At the AM05 level, zinc-blende ZnS [#216] (pressurized to 9 GPa) shows a mean electron effective mass of 0.19 electron masses. Experiment gives ZnS (cubic, F-43m) at ambient pressure an electron mass of 0.34 m_e. According to LDA, 3C-silicon carbide (under biaxial strain of +3% in the (110) plane) has a mean electron effective mass of 0.29 electron masses. When unstrained SiC (zincblende, F-43m) is measured, the electron mass is 0.31 m_e. According to PBE, BeHg3S4 [P-43m] has a mean electron effective mass of 0.09 electron masses. At the PBEsol+SOC level, AlBAs<sub>2</sub> [#115] (ε<sub>biax</sub> = +2% in the (001) plane, all other strains zero) (remark: doubtful) shows a mean electron effective mass of 0.21 electron masses. At the GFN1-xTB (tight binding) level, wurtzite boron phosphide (ε<sub>biax</sub> = +2.4% in the (11-20) plane, all other strains zero) shows a mean electron effective mass of 0.19 electron masses. When unstrained BP (zincblende, F-43m) is measured, the electron mass is 0.67 m_e (300 K). At the r2SCAN level, NaNCO [#160] shows a mean electron effective mass of 0.63 electron masses. At the rSCAN level, LaYCu2O4 [P2/m] shows a mean electron effective mass of 0.68 electron masses. According to LDA, NaMgAs [#129] has a mean electron effective mass of 0.11 electron masses.